DFT results

Ge5Si2C (space group Cmm2)
functional: PBEsol
remark: doubtful
density of states within about 0.4 eV of the Fermi energy: 0.117 states/eV per atom

HfTi2VN4 (space group P4mm)
functional: HSE06
density of states within about 0.4 eV of the Fermi energy: 0.390 states/eV per atom

TaTi7N4 (space group Imma), middle pair
functional: mBEEF
density of states within about 0.4 eV of the Fermi energy: 0.464 states/eV per atom

D022 NbAl3 (space group I4/mmm), In substituting for Al (site 2 of 2), 2.08% In
functional: r2SCAN
density of states within about 0.4 eV of the Fermi energy: 0.157 states/eV per atom

Mg4NiCu2 (space group R-3m), Zn substituting for Ni, 1 in 4
functional: r2SCAN+rVV10
density of states within about 0.4 eV of the Fermi energy: 0.333 states/eV per atom

CuZn8 (space group I4/mmm, no. 139), In on the Zn site (next to 2 Cu and 10 Zn), 1 in 24
functional: HSE06
density of states within about 0.4 eV of the Fermi energy: 0.284 states/eV per atom

YRhGa (space group Pnma), In substituting for Ga, 1 in 8
functional: r2SCAN
density of states within about 0.4 eV of the Fermi energy: 0.552 states/eV per atom

La2YSc (space group Cm, no. 8), neutral vacant La site (site 2 of 2), 36-atom cell
functional: r2SCAN
density of states within about 0.4 eV of the Fermi energy: 1.349 states/eV per atom